First-principles data

Task: estimate the DFT-r2SCAN result for orthorhombic TlSr2Sm2Ni2O9 (Fmm2).
Answer: density 7.52 g/cm³, energy above competing phases 8 meV/atom and states at Fermi level 0.08 per eV per atom

Task: estimate the the Boltzmann equation for a metal (on r2SCAN's electron-phonon coupling, with PBEsol's spin-orbit correction) result for PdPtBe2 (Fm-3m) (spin-orbit: if heavy).
Answer: phonon-limited resistivity at 300 K 8.46 μΩ cm, phonon-limited resistivity at 300 K along the best direction in r2SCAN, with any correction for spin-orbit coupling 8.46 μΩ cm, ratio of the highest to the lowest resistivity by direction in r2SCAN, with any correction for spin-orbit coupling 1.00, mean free path of electrons at 300 K in r2SCAN, with any correction for spin-orbit coupling 17.2 nm, Drude lifetime of the electrons at 300 K in r2SCAN, with any correction for spin-orbit coupling 12.9 fs and resistivity at 300 K of a square wire 8 nm wide in r2SCAN, with any correction for spin-orbit coupling 25.3 μΩ cm

Task: estimate the DFT-r2SCAN result for rhombohedral Os4Ge3Si (R3).
Answer: net moment 0.00 μB/atom

Task: estimate the DFT-r2SCAN result for the (01-1) facet of alpha-YPS.
Answer: surface energy 1.19 J/m2

Q: What does DFT-PBEsol give for the (0001) surface of NbAlB4 (P6/mmm)?
A: The surface energy is 1.65 J/m2.

Q: What does DFT-r2SCAN give for CuAuWTe4 (I222)?
A: The net moment is 0.00 μB/atom.

Task: estimate the DFT-r2SCAN result for cubic Sc4CN3 (Pm-3m).
Answer: shear modulus 141 GPa and Young's modulus 341 GPa

Task: estimate the DFT-r2SCAN result for rhombohedral LiNbWO6 (R3).
Answer: shear modulus 47 GPa and Young's modulus 121 GPa